When a Hf5Sn3 contact to Ga2AsP(110) is calculated with r2SCAN with HSE06 band edges (remark: this method failed its lab check), the Schottky barrier height for electrons is 0.99 eV and the Schottky barrier height for holes is 0.82 eV.
When ZrTe(10-11) on top of LaYO3(110) is calculated with r2SCAN+rVV10 with HSE06 band edges (remark: this method failed a lab check: a barrier's change between two metals on one substrate), the Schottky barrier height for electrons is 2.09 eV and the Schottky barrier height for holes is 4.26 eV.